DFT results

Calculations on non-crystalline SiC (atomic ratio Si:C = 15:85, 2.106 g/cm3) with r2SCAN+rVV10 (remark: a learned potential made the glass; this method failed its lab check; its conductivities tend to be low) yield a harmonic (Allen-Feldman) thermal conductivity at 100 K of 0.414 W/m·K, a harmonic (Allen-Feldman) thermal conductivity at 150 K of 0.677 W/m·K, a harmonic (Allen-Feldman) thermal conductivity at 200 K of 0.897 W/m·K, a harmonic (Allen-Feldman) thermal conductivity at 250 K of 1.07 W/m·K, a harmonic (Allen-Feldman) thermal conductivity at 400 K of 1.41 W/m·K and a harmonic (Allen-Feldman) thermal conductivity at 500 K of 1.54 W/m·K.
Calculations on non-crystalline ZnGeSiInOx (Zn:Ge:Si:In = 42:30:20:8) with r2SCAN+rVV10 (remark: a learned potential made the glass; this method failed its lab check; its conductivities tend to be low) yield a harmonic (Allen-Feldman) thermal conductivity at 600 K of 0.733 W/m·K.
With r2SCAN+rVV10, we obtain for non-crystalline HfSiLaOx (Hf:Si:La = 68:21:11) (remark: a learned potential made the glass; this method failed its lab check; its conductivities tend to be low) a harmonic (Allen-Feldman) thermal conductivity at 100 K of 0.366 W/m·K, a harmonic (Allen-Feldman) thermal conductivity at 150 K of 0.498 W/m·K, a harmonic (Allen-Feldman) thermal conductivity at 200 K of 0.597 W/m·K, a harmonic (Allen-Feldman) thermal conductivity at 250 K of 0.670 W/m·K, a harmonic (Allen-Feldman) thermal conductivity at 400 K of 0.790 W/m·K and a harmonic (Allen-Feldman) thermal conductivity at 500 K of 0.828 W/m·K.
With r2SCAN+rVV10, we obtain for amorphous Al79P21 oxide (remark: a learned potential made the glass; this method failed its lab check; its conductivities tend to be low) a harmonic (Allen-Feldman) thermal conductivity at 600 K of 1.37 W/m·K.
Calculations on non-crystalline Ge–Si–S (22 at.% Ge, 44 at.% Si and 34 at.% S) with r2SCAN+rVV10 (remark: a learned potential made the glass; this method failed its lab check; its conductivities tend to be low) yield a harmonic (Allen-Feldman) thermal conductivity at 600 K of 0.358 W/m·K.
With r2SCAN+rVV10, we obtain for non-crystalline Si0.361C0.295N0.344:H (39 at.% H, 2.007 g/cm3) (remark: a learned potential made the glass; this method failed its lab check; its conductivities tend to be low) a harmonic (Allen-Feldman) thermal conductivity at 600 K of 0.893 W/m·K.
With r2SCAN+rVV10, we obtain for non-crystalline Hf-Al-O-N (cation ratio Hf:Al = 85:15, N/(N+O) = 0.13) (remark: a learned potential made the glass; this method failed its lab check; its conductivities tend to be low) a harmonic (Allen-Feldman) thermal conductivity at 600 K of 0.964 W/m·K.
With r2SCAN+rVV10, we obtain for amorphous Ge22In13Se65 (remark: a learned potential made the glass; this method failed its lab check; its conductivities tend to be low) a harmonic (Allen-Feldman) thermal conductivity at 600 K of 0.166 W/m·K.
Calculations on non-crystalline Si-Al-O-N (cation ratio Si:Al = 68:32, N/(N+O) = 0.68) with r2SCAN+rVV10 (remark: a learned potential made the glass; this method failed its lab check; its conductivities tend to be low) yield a harmonic (Allen-Feldman) thermal conductivity at 600 K of 1.64 W/m·K.
Calculations on non-crystalline Ge–Te–Se (6 at.% Ge, 34 at.% Te and 60 at.% Se) with r2SCAN+rVV10 (remark: a learned potential made the glass; this method failed its lab check; its conductivities tend to be low) yield a harmonic (Allen-Feldman) thermal conductivity at 600 K of 0.133 W/m·K.
Calculations on non-crystalline Hf-Al-O-N (cation ratio Hf:Al = 93:7, N/(N+O) = 0.31) with r2SCAN+rVV10 (remark: a learned potential made the glass; this method failed its lab check; its conductivities tend to be low) yield a harmonic (Allen-Feldman) thermal conductivity at 100 K of 0.412 W/m·K, a harmonic (Allen-Feldman) thermal conductivity at 150 K of 0.563 W/m·K, a harmonic (Allen-Feldman) thermal conductivity at 200 K of 0.682 W/m·K, a harmonic (Allen-Feldman) thermal conductivity at 250 K of 0.771 W/m·K, a harmonic (Allen-Feldman) thermal conductivity at 400 K of 0.918 W/m·K and a harmonic (Allen-Feldman) thermal conductivity at 500 K of 0.964 W/m·K.
Calculations on non-crystalline Ge–As–Te (15 at.% Ge, 22 at.% As and 63 at.% Te) with r2SCAN+rVV10 (remark: a learned potential made the glass; this method failed its lab check; its conductivities tend to be low) yield a harmonic (Allen-Feldman) thermal conductivity at 100 K of 0.122 W/m·K, a harmonic (Allen-Feldman) thermal conductivity at 150 K of 0.126 W/m·K, a harmonic (Allen-Feldman) thermal conductivity at 200 K of 0.128 W/m·K, a harmonic (Allen-Feldman) thermal conductivity at 250 K of 0.128 W/m·K, a harmonic (Allen-Feldman) thermal conductivity at 400 K of 0.129 W/m·K and a harmonic (Allen-Feldman) thermal conductivity at 500 K of 0.130 W/m·K.